{"compound": "trigonal ordered InAs0.5Sb0.5", "space_group": "P3m1", "method": "MACE-MPA-0 (machine-learned potential)", "frequency of the lowest Γ-point optical mode (negative values denote imaginary frequencies) [cm-1]": 41.01}
{"compound": "Ti4InAlO2", "space_group": "P-6m2", "system": "+1.6% biaxial strain in the (10-10) plane, other dimensions held", "method": "DFT-PBE", "N(E) within ~0.2 eV of E_F [states/eV per atom]": 0.687, "E_strained − E_unstrained [meV/atom]": 7.242, "average in-plane stress (tensile positive) [GPa]": 5.232}
{"compound": "rhombohedral PbSi4C3Ge2", "space_group": "R3m", "method": "DFT-r2SCAN", "N(E) within ~0.2 eV of E_F [states/eV per atom]": 0.140}
{"compound": "orthorhombic Mg3B5C", "space_group": "Amm2", "method": "RPBE", "N(E) within ~0.2 eV of E_F [states/eV per atom]": 0.152}